r²SCAN+rVV10 gives the (11-20) facet of TlCdCrCl6 (P312) (6.5 Å thin film) (remark: doubtful: it includes the strain energy of another functional's geometry) a γ_surf of 0.3 J m⁻². r2SCAN meta-GGA predicts that the (010) facet of alpha-PbO2 (8.9 Å thin film) has a γ_surf of 1.1 J m⁻².